Y3RhPd2In2Sn [Cm], Sn_{In}⁰, 27-site supercell, all Δμ = 0 relative to the elemental phases by DFT-r2SCAN => formation energy E_f -0.41 eV
Ba8Ca [I4/mmm], (110) surface, 9.0 Å film by HISS => theoretical energy band gap 0.00 eV